Simulation summary

compound  symmetry  system  method  remark  result
C (carbon)  Fd3̄m  nearest-neighbor S_C–B_C pair, charge 0, spin 1/2, about Cs symmetry, nucleus: S with 3 C at 1.70 to 1.76 Å and 1 B at 1.72 Å, part of the defect and with the most spin  DD-PBE0 on HSE06 geometries  the sign means little, as η is near 1  ³³S NQCC 16.6 MHz
wurtzite AlN  P63mc  Hf on Al's site next to S on N's site, charge +1, spin 1/2, about Cs symmetry, nucleus: S with 3 Al at 2.21 Å and 1 Hf at 2.41 Å, part of the defect, 2.41 Å from the atom with the most spin  DD-PBE0 on HSE06 geometries  -  ³³S NQCC 1.99 MHz; local spin population from Voronoi analysis 0.079 electrons
diamond cubic silicon  -  nearest-neighbor S_Si–Pt_Si pair, charge +1, spin 1/2, about C1 symmetry, nucleus: S with 3 Si at 2.33 Å and 1 Pt at 2.45 Å, part of the defect, 2.45 Å from the atom with the most spin  r²SCAN on HSE06 geometries  -  ³³S NQCC 15.5 MHz; local spin population from Voronoi analysis 0.020 electrons
alpha-quartz silica  P3₂21  nearest-neighbor S_O–Hf_Si pair, charge +1, spin 1/2, about C1 symmetry, nucleus: S with 1 Si at 2.13 Å and 1 Hf at 2.74 Å, part of the defect and with the most spin  PBEsol on HSE06 geometries  -  ³³S NQCC -35.8 MHz; local spin population from Voronoi analysis 0.807 electrons
4H-silicon carbide  -  nearest-neighbor S_C–B_Si pair, 4H polytype, charge 0, spin 1/2, on the hexagonal site of C and the hexagonal site of Si, about Cs symmetry, nucleus: S with 1 B at 2.09 Å and 3 Si at 2.18 to 2.23 Å, part of the defect, 2.23 Å from the atom with the most spin  PBEsol on HSE06 geometries  the cell is far too small for this state; sensitive to the k-mesh  ³³S NQCC 2.08 MHz; local spin population from Voronoi analysis 0.022 electrons
m-hafnium oxide  -  nearest-neighbor Si_Hf–S_O pair, charge -1, spin 1/2, on the O site with 4 Hf at a mean 2.20 Å, about C1 symmetry, nucleus: S with 1 Si at 2.26 Å and 3 Hf at 2.46 to 2.50 Å, part of the defect, 2.26 Å from the atom with the most spin  PBEsol on HSE06 geometries  this charge is never the stable one  ³³S NQCC -13.7 MHz; local spin population from Voronoi analysis 0.129 electrons
α-Al2O3  R-3c  S on O's site, charge +1, spin 1/2, about C2 symmetry, nucleus: S with 4 Al at 2.13 to 2.28 Å, part of the defect and with the most spin  PBEsol on HSE06 geometries  this charge is never the stable one  ³³S NQCC -34.0 MHz; local spin population from Voronoi analysis 0.540 electrons